adsorbed NH₂NH on Ir(111) with preadsorbed F at 11.6 atoms/nm², 1.03 nm² of surface per periodic cell by RPBE//rev-vdW-DF2 (remark: the same calculation in rev-vdW-DF2 missed its lab check on clean surfaces) → ΔE_f [NH₃(g)/H₂(g) reference] 0.00 eV, adsorption energy relative to that on the clean surface (positive = destabilized) -1.41 eV
adsorbed NH₂ on Ru(0001) with preadsorbed O at 11.8 atoms/nm², 1.02 nm² of surface per periodic cell by RPBE//rev-vdW-DF2 (remark: the same calculation in rev-vdW-DF2 missed its lab check on clean surfaces) → ΔE_f [NH₃(g)/H₂(g) reference] 0.45 eV, adsorption energy relative to that on the clean surface (positive = destabilized) 0.63 eV
interstitial O in amorphous InGaZnO₄ (cooling rate of 270 × 10¹² K/s), at a site where it rests at charge 0 as a peroxide ion, with O bonded to In at 2.17 Å, In at 2.23 Å, In at 2.24 Å, and O bonded to Ga at 1.90 Å, In at 2.25 Å, Fermi level at the conduction band minimum, against ½O2 by HSE06 (relaxed in HSE06) (remark: a learned potential made the glass; not checked against measurements, and a related check on crystals missed; one site in one model) → E_form, charge state 0 0.95 eV, E_form, charge state -2 -1.24 eV
NH₂ on (CH₃)₃CN-precovered Mo(110) (2.9 (CH₃)₃CN/nm²), 1.75 nm² of surface per periodic cell by r²SCAN+rVV10//rev-vdW-DF2 (remark: the same calculation in rev-vdW-DF2 missed its lab check on clean surfaces) → ΔE_f [NH₃(g)/H₂(g) reference] -1.06 eV
adsorbed CF₃CO on Rh(111) with preadsorbed O at 6.0 atoms/nm², 1.01 nm² of surface per periodic cell by RPBE//rev-vdW-DF2 (remark: the same calculation in rev-vdW-DF2 missed its lab check on clean surfaces) → formation energy with H₂O(g), CH₄(g), HF(g) and H₂(g) as reference species 5.55 eV, adsorption energy relative to that on the clean surface (positive = destabilized) 0.44 eV